Calculated properties

| formula | symmetry | system | functional | remark | ¹³⁹La isotropic hyperfine coupling constant [MHz] | ¹³⁹La dipolar hyperfine term A_dip (A∥ = A_iso + 2A_dip) [MHz] |
|---|---|---|---|---|---|---|
| orthorhombic HfO2 | Pca21 | La incorporated on the Hf sublattice neighboring C incorporated on the O sublattice, charge 0, spin 1/2, on the O site with 4 Hf at a mean 2.18 Å, about C1 symmetry, nucleus: La with 7 O at 2.28 to 2.77 Å and 1 C at 2.58 Å, part of the defect, 2.58 Å from the atom with the most spin | PBEsol on HSE06 geometries | the electron may be partly the host's own; the isotropic part lacks core polarization | -12.7 | 7.63 |
| hexagonal La2O3 | P-3m1 | interstitial O neighboring Ge incorporated on the La sublattice, charge 0, spin 1/2, about C1 symmetry, nucleus: La with 8 O at 2.39 to 2.82 Å, 2.82 Å from the atom with the most spin, mean of 2 alike | HSE06 hybrid DFT | this charge is never the stable one; the isotropic part lacks core polarization | -19.1 | -1.48 |